{"formula": "bare Ru(0001) surface", "case": "reaction Hf(NMe2)4 → C8H23HfN4* + H* (by C-H scission; Hf(NMe2)4 = tetrakis(dimethylamido)hafnium) at a full inhibitor layer of methanesulfonic acid (bound by MeSO3H → CH3SO3* + ½ H2; 5.7 per nm²), less one molecule per cell,, 1.57 nm² surface unit cell, gas-phase pressure of 10 Pa", "xc": "transition-state theory on rev-vdW-DF2//r2SCAN+rVV10", "remark": "not checked against measurements; the inhibitors move aside, over an unknown barrier; with estimated vibrations", "Arrhenius activation energy of the reaction from the adsorbed state (250 °C) [eV]": 0.80, "log10 of the rate constant of the reaction from the adsorbed state in s⁻¹ (250 °C)": 5.3, "log10 of the reaction probability per collision (250 °C)": -6.5}